Computed values

[r2SCAN+rVV10] t-HfO2 (110) slab in vacuum (P42/nmc, 6 cation layers), hkl in the 3.6 × 3.6 × 5.2 Å cell setting, 4 H2O/26 Å² adsorbed on each face (remark: not checked against measurements): effective coordination number (ECN) in cation layer 1 from the surface, top and bottom averaged = 7.8, effective coordination number (ECN) in cation layer 2 from the surface, top and bottom averaged = 6.3, effective coordination number (ECN) in cation layer 3 from the surface, top and bottom averaged = 6.9
[r2SCAN+rVV10] m-Hf0.5Zr0.5O2 (-101) slab in vacuum (P21/c, 7 cation layers), Hf and Zr alternating from plane to plane, clean and uncapped (remark: not checked against measurements): effective coordination number (ECN) in cation layer 1 from the surface, top and bottom averaged = 4.8, effective coordination number (ECN) in cation layer 2 from the surface, top and bottom averaged = 6.8, effective coordination number (ECN) in cation layer 3 from the surface, top and bottom averaged = 7.0, effective coordination number (ECN) in cation layer 4 from the surface, top and bottom averaged = 6.8
[r2SCAN+rVV10] t-ZrO2 (100) slab in vacuum (P42/nmc, 8 cation layers), indices referred to a 3.6 × 3.6 × 5.2 Å cell, 1 O adsorbed as peroxide per 37 Å² surface cell on each side (remark: not checked against measurements; it may have no barrier to the lower form; only metastable): effective coordination number (ECN) in cation layer 1 from the surface, top and bottom averaged = 5.7, effective coordination number (ECN) in cation layer 2 from the surface, top and bottom averaged = 7.2, effective coordination number (ECN) in cation layer 3 from the surface, top and bottom averaged = 7.0, effective coordination number (ECN) in cation layer 4 from the surface, top and bottom averaged = 6.8